| Formula | Symmetry | Case | Theory | Remark | Result |
|---|---|---|---|---|---|
| Ag2RbKCs2Sb2 | #6 | - | r2SCANh | - | calculated E_gap 2.0 eV |
| Co3ZrSc2 | #123 | - | PBEsol+DMFT | - | calculated E_gap 0.0 eV |
| TiTlAuAg2S4 | #111 | - | TPSS | - | formation energy per atom -0.5 eV/atom |
| Mg5CuY | #123 | - | HSE06 | - | wavenumber of the lowest-lying optical phonon at the Brillouin zone centre (negative if imaginary) 104.7 cm⁻¹ |
| Os2YP2 | #139 | - | RPA@PBEsol | doubtful: it includes the strain energy of another functional's geometry | formation energy per atom -0.7 eV/atom |
| AlB4N5 | #82 | - | rSCAN | - | formation energy per atom -1.3 eV/atom |
| GaFe3Sb2 | #191 | - | PBEsol | - | net magnetization 0.0 μB per atom |
| Ga2NSb | #26 | -1.2% uniaxial strain along [100] | PET-OMat-S (machine-learned potential) | - | volume per atom 19 Å3/atom |